AlInCu2S4 (space group No. 121)
functional: r2SCAN+D3(BJ)-ATM
average electron effective mass: 0.20 m0

RbCsH2Cl4 (space group No. 97)
functional: r2SCAN meta-GGA
average electron effective mass: 0.44 m0

Cu2NaPSe4 (space group No. 121)
functional: r2SCAN meta-GGA
average electron effective mass: 0.19 m0

Mg2ZnSeTe2 (space group I-4m2)
functional: LAK
average electron effective mass: 0.19 m0

Sr4AsP11 (space group P1)
functional: DFT (PBEsol)
remark: doubtful
average electron effective mass: 0.54 m0

IrPbRbH6 (space group No. 216)
functional: TASK
average electron effective mass: 0.66 m0

AgAlTe2 (space group P-4m2)
functional: DFT (PBEsol)
average electron effective mass: 0.09 m0

CdCu2SiS2Te2 (space group No. 5)
functional: r2SCAN+D3(BJ)-ATM
average electron effective mass: 0.15 m0